Compound; Space group; System; Method; Remark; Result
rhombohedral MgSc2HfO6; R3; -; vdW-DF-C09; doubtful: it includes the strain energy of another functional's geometry; enthalpy of formation -3.75 eV atom⁻¹
rhombohedral SrLiCu2; R-3m; -; MACE-MPA-0 (machine-learned potential); -; V/N 22.0 A^3/atom
tetragonal MoNiAl2; P4mm; -; GGA-PBEsol; without LO-TO splitting; highest optical phonon frequency at Γ 318 cm⁻¹
tetragonal Li4OI2; I4/mmm; -; GGA-PBEsol; -; "shear modulus (VRH average) 17.47 GPa; aggregate Young's modulus Y (VRH) 42.19 GPa; elastic constant C11 63.99 GPa; elastic constant C12 18.64 GPa; elastic constant C13 15.14 GPa"
TiV5C4N2; C2; -; GGA-PBEsol; doubtful: it relaxed to a cell whose proportions differ from the given one's by over 8%; theoretical bandgap 0.00 eV
rhombohedral HfNb3O6; R-3; -; HSE06 hybrid DFT; -; V/N 13.9 A^3/atom
tetragonal Sn4Pb2SiC; I-4; -; SevenNet-l3i5 (machine-learned potential); -; enthalpy of formation 0.50 eV atom⁻¹
B2NP; P3m1; +3% biaxial strain in the (10-10) plane, other dimensions held; GFN1-xTB (tight binding); -; min. optical phonon freq. at Γ (imag. as negative) 273.6 cm⁻¹